{"formula": "aluminum arsenide (AlAs)", "sg": "No. 216", "case": "PKA on the Al sublattice, one 10.9 eV recoil event along [0.27 -0.77 1] in a 144-atom cell at 0 K, 4-fold coordinated by As, launched 48° from the vector to a bonded neighbour, initial line of flight passing 1.0 Å from the Al atom 3.9 Å ahead", "xc": "r2SCAN", "remark": "not checked against measurements", "maximum potential energy along the trajectory relative to the perfect crystal [eV]": 9.36}
{"formula": "gallium antimonide (GaSb)", "sg": "No. 216", "case": "PKA on the Ga sublattice, one 6.91 eV recoil event along [0.34 0.92 -1] in a 144-atom cell at 0 K, 4-fold coordinated by Sb, launched 49° from the vector to a bonded neighbour, initial line of flight passing 1.1 Å from the Ga atom 4.2 Å ahead", "xc": "r2SCAN", "remark": "not checked against measurements", "maximum potential energy along the trajectory relative to the perfect crystal [eV]": 6.28}
{"formula": "Si2N2O", "case": "recoiling N atom, sinoite structure, axes c < b < a, bonded to 3 Si, 200-atom cell at 0 K, kicked along [0.71 -0.33 1], 32° from pointing at a bonded neighbour, on a line that passes 0.9 Å from the Si atom 1.4 Å ahead, one trajectory after a recoil of 29.7 eV", "xc": "r2SCAN molecular dynamics", "excess potential energy over the defect-free crystal at t = 292.04 fs [eV]": 14.83}
{"formula": "tungsten sulfide (WS2)", "case": "PKA on the W sublattice, 2H stacking, CN = 6 (S), N = 150 atoms, T = 0 K, lattice from r2SCAN+rVV10, recoil tilted ~3° from [0001], 48° from the vector to a bonded atom, impact parameter b = 0.2 Å for the S 4.7 Å downrange, E_PKA = 15.7 eV, single run", "xc": "r2SCAN molecular dynamics", "excess potential energy over the defect-free crystal at t = 93.67 fs [eV]": 12.01, "excess potential energy over the defect-free crystal at t = 141.45 fs [eV]": 11.95, "excess potential energy over the defect-free crystal at t = 209.66 fs [eV]": 12.03, "excess potential energy over the defect-free crystal at t = 314.23 fs [eV]": 11.72, "excess potential energy over the defect-free crystal at t = 473.35 fs [eV]": 10.57}